| Crystal | Symmetry | expt. | Method | Remark | Formation energy from the elements [eV/atom] |
|---|---|---|---|---|---|
| rhombohedral As$_3$Cd$_3$HgPSb$_4$ | R3m | - | SOGGA | - | 0.11 |
| Ni8Al3C | P422 | - | rSCAN | doubtful: it includes the strain energy of another functional's geometry | -0.03 |
| Tl2CdGeS4 | I-42m | - | DFT (PBEsol) | - | -0.46 |
| trigonal MoS$_5$TeW$_2$ | P3m1 | - | N12 | doubtful: it includes the strain energy of another functional's geometry | -0.65 |
| Cs2MgPbSeS3 | Cm | - | r2SCAN meta-GGA | - | -1.09 |
| LaAgZn2Al | Imm2 | - | MACE-MPA-0 (machine-learned potential) | - | -0.34 |
| fluorite-type strontium fluoride | - | formation enthalpy -1223 kJ/mol (298 K) | r2SCAN meta-GGA | - | -4.26 |
| rhombohedral AlIn$_4$P$_4$Sb | R3m | - | DFT-LDA | doubtful: it includes the strain energy of another functional's geometry | -0.19 |
| Y3PSe2 | P-3m1 | - | MS2 | - | -1.91 |
| tetragonal BaO$_8$SrW$_2$ | I$\bar{4}$ | - | DFT (PBEsol) | - | -2.70 |
| Ta2Tl | I4/mmm | - | HSE06 hybrid DFT | - | 0.29 |
| Y2Ir3Ga | R-3m | - | optB88-vdW | doubtful: it includes the strain energy of another functional's geometry | -0.88 |